Relaxed structures from a DFT study of an O vacancy near the interface of Al2O3 on Ga-terminated GaAs(001)

They can include metastable forms and reference structures, such as a clean host or a free molecule. Learned potentials proposed many of the starting structures, and made any amorphous part.

A periodic cell (Al112As96Ga112H4O189), relaxed in HSE06:
513
Lattice="11.3358 11.3358 0 -11.3358 11.3358 0 -0.0466 0.1965 31.2178" pbc="T T T"
Ga 8.665 8.695 0.148
O 1.793 4.123 0.204
Ga -2.668 8.688 0.15
Ga -8.773 8.817 0.228
Ga 2.587 8.805 0.192
Ga -3.177 14.084 0.242
Ga 8.165 14.082 0.25
O 1.727 15.43 0.226
Ga -11.21 11.249 0.314
Ga 0.139 11.237 0.305
Ga -5.54 16.836 0.306
Ga 5.799 16.833 0.319
Ga -6.07 11.805 0.487
Ga 5.26 11.813 0.475
Ga 2.873 2.914 0.959
Ga 2.855 14.248 0.959
As -1.522 4.292 1.381
As -1.527 15.629 1.373
As 1.264 7.151 1.457
As -4.271 7.263 1.481
As 7.063 7.263 1.471
As 1.249 18.484 1.467
As -1.439 10.045 1.733
As 9.888 10.05 1.738
As -7.242 10.056 1.7
As 4.096 10.052 1.683
As -9.994 12.682 1.899
As 1.339 12.669 1.901
As -4.369 12.8 1.867
As 6.959 12.801 1.867
As 4.378 4.442 1.955
As 4.364 15.776 1.95
Ga -2.875 5.74 2.916
Ga -2.879 17.074 2.911
Ga -0.119 2.967 2.988
Ga 2.692 5.845 3.026
Ga -0.031 8.526 3.046
Ga -5.729 8.605 2.996
Ga 5.605 8.607 2.989
Ga -0.12 14.299 2.979
Ga 2.687 17.182 3.03
Ga -0.041 19.866 3.052
Ga -2.883 11.375 3.185
Ga 8.443 11.38 3.187
Ga 2.786 11.345 3.284
Ga -8.552 11.357 3.29
Ga -5.631 14.299 3.33
Ga 5.695 14.3 3.326
As 1.329 4.351 4.444
As -1.482 7.121 4.44
As 1.324 15.683 4.441
As -1.489 18.456 4.441
As -1.493 1.56 4.5
As -7.176 7.227 4.456
As 4.162 7.228 4.453
As -4.336 9.957 4.524
As 6.996 9.956 4.524
As -1.491 12.895 4.5
As -4.202 4.431 4.564
As 1.327 9.921 4.577
As -7.13 12.846 4.612
As 4.202 12.841 4.609
As -4.197 15.768 4.567
As 1.324 21.262 4.576
Ga 2.736 2.951 5.935
Ga -0.065 5.748 5.906
Ga -5.746 5.803 5.891
Ga 5.591 5.804 5.89
Ga -2.889 8.534 5.906
Ga 8.443 8.534 5.907
Ga -0.075 11.433 5.907
Ga 11.258 11.435 5.908
Ga 2.734 14.283 5.932
Ga -0.067 17.083 5.904
Ga -2.862 2.95 5.974
Ga -8.55 8.579 5.975
Ga 2.789 8.576 5.976
Ga -5.707 11.411 5.981
Ga 5.626 11.41 5.981
Ga -2.859 14.284 5.975
As 1.339 1.501 7.35
As 4.191 4.368 7.32
As -1.483 9.996 7.314
As 9.851 9.996 7.314
As 4.189 15.701 7.318
As -1.452 4.35 7.378
As -4.327 7.171 7.357
As 1.352 7.156 7.355
As 7.007 7.17 7.359
As -7.143 10.006 7.382
As 4.192 10.005 7.383
As 1.339 12.835 7.351
As -4.292 12.859 7.365
As 7.042 12.858 7.364
As -1.451 15.685 7.379
As 1.35 18.492 7.352
Ga -0.067 2.911 8.786
Ga -2.907 5.747 8.777
Ga 2.788 5.764 8.767
Ga -5.722 8.597 8.793
Ga -0.058 8.603 8.766
Ga 5.613 8.597 8.795
Ga -8.569 11.425 8.784
Ga -2.872 11.418 8.753
Ga 2.767 11.424 8.786
Ga 8.463 11.418 8.754
Ga -0.066 14.246 8.787
Ga -5.741 14.277 8.761
Ga 5.594 14.276 8.762
Ga -2.907 17.082 8.777
Ga 2.786 17.1 8.764
Ga -0.059 19.939 8.765
As 1.37 4.335 10.153
As -1.494 7.188 10.174
As 4.179 7.193 10.207
As -4.287 10.024 10.174
As 1.358 10.004 10.223
As 7.049 10.024 10.175
As -7.14 12.844 10.182
As -1.478 12.816 10.207
As 4.194 12.844 10.183
As 9.858 12.817 10.207
As -4.321 15.67 10.212
As 1.37 15.671 10.153
As 7.014 15.671 10.212
As -1.495 18.524 10.173
As 4.179 18.53 10.205
As 1.358 21.341 10.22
Ga -0.039 5.769 11.545
Ga -0.041 17.105 11.544
Ga 2.753 2.917 11.576
Ga -5.727 5.793 11.618
Ga 5.61 5.793 11.618
Ga -2.898 8.607 11.612
Ga 8.437 8.606 11.612
Ga -5.697 11.43 11.593
Ga 5.639 11.429 11.594
Ga -2.931 14.202 11.627
Ga 8.407 14.203 11.627
Ga 2.751 14.252 11.578
Ga 2.775 8.593 11.678
Ga -0.047 11.432 11.654
Ga 11.29 11.433 11.652
Ga 2.774 19.93 11.677
As -1.436 4.316 12.924
As -1.439 15.651 12.921
As 4.148 4.351 12.957
As -4.35 7.258 13.046
As 6.986 7.257 13.047
As -7.081 10.041 13.039
As 4.256 10.038 13.039
As 4.146 15.689 12.956
As 1.328 18.465 13.048
As 1.38 1.534 13.056
As 1.33 7.127 13.05
As -1.457 9.978 13.054
As -4.343 12.801 13.106
As 6.994 12.801 13.104
As 1.376 12.869 13.059
As -1.456 21.314 13.052
Ga -2.846 5.763 14.247
Ga -2.845 17.098 14.247
Ga -0.055 2.987 14.444
Ga -8.449 11.499 14.447
Ga 2.885 11.495 14.444
Ga -5.849 14.291 14.411
Ga -0.063 14.322 14.445
Ga 5.485 14.289 14.406
Ga 2.784 5.711 14.456
Ga -0.025 8.588 14.499
Ga -2.899 11.319 14.498
Ga 8.438 11.319 14.497
Ga 2.776 17.044 14.454
Ga -0.027 19.925 14.499
Ga -5.788 8.62 14.593
Ga 5.549 8.62 14.595
As -4.348 4.449 15.582
As -4.346 15.786 15.585
As -1.496 7.051 15.832
As -9.752 9.961 15.788
As 1.585 9.955 15.789
As -1.468 12.831 15.81
As 9.875 12.831 15.803
As -1.497 18.387 15.83
As 4.005 7.213 15.9
As 4 18.548 15.894
As 1.367 4.317 15.966
As -7.224 12.994 16.004
As 4.113 12.989 15.995
As 1.356 15.654 15.963
As -4.249 9.958 16.087
As 7.088 9.959 16.086
Ga -3.124 14.23 16.907
Ga 8.222 14.233 16.896
Ga -5.722 5.831 17.044
Ga -11.106 11.534 16.983
Ga 0.225 11.526 16.979
Ga 5.618 5.831 17.053
Ga -5.522 11.74 17.233
Ga 5.817 11.742 17.229
Ga 0.166 5.982 17.33
Ga 0.155 17.318 17.336
Ga -3.135 8.024 17.352
Ga -3.133 19.363 17.351
Ga 2.378 2.733 17.635
Ga 2.375 14.059 17.613
Ga 2.646 8.591 17.71
Ga 2.639 19.924 17.7
O 0.907 7.679 17.925
O -4.352 13.123 17.908
O 7.002 13.118 17.892
O 0.899 19.021 17.916
O -4.677 7.165 17.96
O 6.665 7.166 17.963
H -6.319 16.086 18.033
H 5.015 16.098 18.038
O -10.042 12.577 18.2
O 1.293 12.567 18.19
O -0.161 10.405 18.436
O -0.163 21.751 18.437
O -2.623 3.693 18.462
O -2.643 15.026 18.475
O 4.319 8.403 18.648
O -7.029 8.389 18.653
O -6.537 11.219 18.698
O 4.799 11.236 18.696
Al -0.237 8.7 18.817
Al -0.236 20.046 18.818
O -0.076 5.083 18.928
O -1.913 8.008 18.867
O -0.1 16.423 18.933
O -1.913 19.355 18.865
O 2.82 3.89 19.047
O 2.816 15.221 19.009
O -9.014 9.985 19.224
O 2.33 9.981 19.228
Al -5.529 7.612 19.55
Al -3.797 13.788 19.517
Al 7.551 13.775 19.503
Al 5.813 7.627 19.551
Al -10.214 11.294 19.564
Al 1.124 11.288 19.557
Al -1.305 3.88 19.688
Al -1.331 15.227 19.704
Al -7.313 9.745 19.797
Al 4.037 9.75 19.801
Al 1.38 4.76 20.128
Al -6.121 12.113 20.114
Al 5.214 12.128 20.114
O -4.961 15.12 20.11
O 6.388 15.115 20.079
Al -6.936 15.381 20.108
Al 4.375 15.385 20.085
Al 1.364 16.088 20.131
O 4.948 6.052 20.212
O 4.912 17.383 20.225
O -2.196 2.311 20.316
O 1.925 6.58 20.315
O -4.413 12.085 20.33
O 6.924 12.102 20.325
O -2.215 13.652 20.336
O 1.873 17.928 20.294
O 0.346 3.18 20.365
O -4 6.905 20.406
O 6.072 9.326 20.442
O 0.326 14.509 20.356
O -4 18.27 20.419
O -5.267 9.299 20.453
Al -2.46 7.684 20.587
O -0.017 8.586 20.592
Al -2.458 19.038 20.585
O -0.022 19.935 20.592
O -6.978 13.555 20.696
O 4.35 13.569 20.691
Al -4.108 5.195 20.812
O -0.44 11.276 20.78
O 10.908 11.283 20.784
Al -4.163 16.57 20.848
O -2.292 4.92 20.863
O -2.331 16.263 20.881
O -9.476 12.229 21.01
O 1.852 12.225 21.002
Al 3.459 18.019 21.046
Al 3.515 6.664 21.091
O -2.599 9.367 21.107
O 8.739 9.383 21.109
O -7.497 8.431 21.165
O 3.863 8.425 21.171
Al -4.005 10.496 21.209
Al 7.336 10.515 21.207
O -7.055 11.009 21.187
O 4.278 11.022 21.185
O 3.155 4.667 21.335
O 3.073 15.988 21.282
Al 0.604 7.077 21.41
Al -1.601 12.457 21.356
Al 9.752 12.468 21.358
Al 0.562 18.408 21.414
O 0.305 5.308 21.645
Al -0.933 9.792 21.59
O 0.281 16.632 21.647
Al -0.931 21.14 21.594
Al 0.913 2.221 21.681
Al 0.89 13.545 21.669
Al -7.941 12.514 21.822
Al 3.386 12.522 21.817
O -1.462 7.142 22.062
O -1.451 18.486 22.052
Al -6.304 9.254 22.247
O -2.77 11.572 22.231
O 8.577 11.589 22.231
Al 5.036 9.273 22.252
Al -1.345 5.272 22.391
Al -1.366 16.611 22.394
O -4.583 5.197 22.527
O -0.557 1.854 22.625
O -0.574 13.18 22.623
O -4.624 16.555 22.571
O 2.181 2.75 22.834
O -4.86 10.317 22.85
O 6.478 10.346 22.842
O 2.154 14.075 22.82
O 3.545 17.881 22.917
O 3.558 6.566 22.981
O 1.054 7.687 23.019
O -5.293 7.86 23.043
O 6.056 7.891 23.043
Al 2.978 15.81 23.037
O 1.051 19.015 23.018
Al 3.004 4.52 23.087
O -2.312 3.856 23.314
Al -5.948 6.174 23.33
O -0.588 9.682 23.322
O 6.675 13.444 23.27
O -4.68 13.455 23.29
O -2.33 15.193 23.328
O -0.583 21.024 23.326
O -7.351 12.168 23.461
O 3.982 12.197 23.456
Al -4.12 15.139 23.515
Al 7.233 15.127 23.513
Al 5.417 6.238 23.553
O -7.608 9.387 23.597
O 3.726 9.418 23.593
O 4.625 15.707 23.624
Al -0.684 7.616 23.819
Al 2.641 7.946 23.805
Al -3.663 11.653 23.761
Al 7.662 11.686 23.756
O -6.714 15.784 23.773
Al -0.686 18.962 23.83
Al 2.647 19.244 23.789
Al -1.497 2.457 24.001
O -0.696 5.822 24.023
Al -1.506 13.792 24
O -0.711 17.166 24.021
Al -4.193 8.839 24.099
Al 7.142 8.878 24.099
O -9.842 12.013 24.275
O 1.486 12.014 24.276
Al -5.993 12.895 24.287
Al 5.337 12.947 24.279
Al -8.257 10.87 24.443
Al 3.081 10.9 24.448
Al 0.378 10.658 24.466
Al 0.382 21.995 24.475
Al 1.531 2.563 24.609
O 1.995 4.44 24.571
O -3.081 10.165 24.569
O 8.255 10.197 24.573
Al 1.528 13.9 24.607
O 2.015 15.773 24.555
O -2.566 7.792 24.693
O -2.552 19.154 24.685
O -2.573 12.711 24.835
O 8.76 12.733 24.84
O -0.182 3.073 24.967
O 1.765 9.675 24.992
O -0.186 14.418 24.955
O 1.767 21.018 25.007
O -6.032 6.274 25.083
O -4.902 11.794 25.213
O 6.423 11.829 25.212
O 6.818 15.543 25.159
O -4.526 15.568 25.171
Al -0.459 4.797 25.391
Al 5.009 15.783 25.41
Al -0.468 16.14 25.384
O 2.314 7.187 25.476
Al -1.846 9.364 25.507
O 4.677 13.978 25.516
Al -6.297 15.657 25.505
O 2.323 18.513 25.467
Al -1.846 20.718 25.504
O -0.317 8.169 25.563
O -5.215 8.935 25.634
O 6.102 8.949 25.603
O -6.647 13.903 25.55
O -0.306 19.52 25.565
O -0.722 10.763 25.825
O -0.722 22.115 25.828
O -7.345 11.344 25.928
O 3.986 11.392 25.927
Al 2.233 5.47 26.014
Al 2.239 16.791 26.01
Al 5.766 7.212 26.102
Al 1.327 8.469 26.226
Al 1.337 19.796 26.223
O -1.941 5.122 26.325
Al -5.479 7.315 26.348
O -1.943 16.456 26.321
O 2.028 2.28 26.371
Al -5.679 10.496 26.384
Al 5.654 10.503 26.368
Al -3.539 12.462 26.413
Al 7.787 12.479 26.413
O 2.019 13.631 26.367
Al -2.376 7.084 26.5
Al -2.432 18.443 26.493
O 3.783 4.917 26.585
Al -7.658 12.987 26.606
Al 3.696 13.057 26.592
O 3.747 16.196 26.636
Al -3.729 4.559 26.715
O 0.621 5.223 26.738
Al -3.711 15.907 26.723
O 0.617 16.569 26.727
O -4.048 17.809 26.742
O -3.994 6.491 26.829
O -3.426 14.097 27.017
O 7.916 14.106 27.037
O -2.456 8.898 27.099
O -2.468 20.249 27.092
O 4.616 7.239 27.49
O -6.727 7.226 27.584
Al -0.797 11.076 27.552
Al 10.534 11.081 27.555
O -4.645 11.471 27.609
O 6.682 11.489 27.608
O 2.091 9.026 27.734
O 2.083 20.345 27.75
Al 0.856 2.289 27.77
O 4.826 9.848 27.84
O -2.257 12.014 27.794
O 9.074 12.016 27.8
Al 0.851 13.63 27.764
O -5.328 15.833 27.755
O 6.036 15.855 27.785
O -6.506 9.822 27.858
O -0.665 3.151 27.988
O -1.386 6.906 27.987
O -10.64 11.882 28.026
O 0.694 11.887 28.017
O -0.674 14.495 27.984
O -1.439 18.243 27.981
Al -0.937 5.164 28.082
Al -0.943 16.512 28.063
Al 4.502 5.58 28.223
O -6.998 12.976 28.213
O 4.342 13.014 28.207
Al 3.761 8.529 28.342
Al 4.494 16.865 28.251
Al -2.326 2.645 28.419
Al -7.6 8.523 28.389
Al -2.333 13.977 28.403
O -0.322 9.688 28.501
O -0.333 21.024 28.504
O -2.724 4.507 28.722
O -2.763 15.841 28.686
Al -1.671 8.536 28.757
Al -6.516 11.289 28.788
Al 4.83 11.32 28.758
Al -1.692 19.879 28.752
Al -9.923 10.336 28.917
Al 1.432 10.349 28.903
O 2.984 5.411 28.998
O 1.867 2.833 29.105
O 1.852 14.171 29.107
O 3.01 16.72 29.09
Al -3.644 11.445 29.21
Al 7.689 11.453 29.206
Al -4.398 4.853 29.272
O -8.323 11.274 29.297
O 3.022 11.294 29.282
Al -4.433 16.16 29.253
Al -8.21 13.035 29.53
Al 3.129 13.053 29.52
O 0.088 5.328 29.573
O 0.079 16.678 29.559
Al 1.717 4.586 29.747
O -5.67 6.014 29.725
O 5.646 6.003 29.701
O -2.909 9.838 29.71
O 8.419 9.841 29.708
Al 1.697 15.911 29.769
O -3.052 13.184 29.862
O 8.291 13.182 29.873
O 3.517 8.457 30.022
O -7.835 8.474 30.064
O -5.325 11.44 30.083
O 6.006 11.457 30.073
H -0.568 0.96 30.399
H -0.565 12.281 30.392
O -1.551 7.716 30.459
O -1.555 19.059 30.456
O 1.184 10.132 30.686
O 1.164 21.471 30.7
O -4.44 15.559 30.897
O 6.914 15.567 30.911
O -7.397 13.299 31.043
O 3.93 13.31 31.041
Ga -0.475 6.25 31.126
Ga -0.485 17.592 31.119
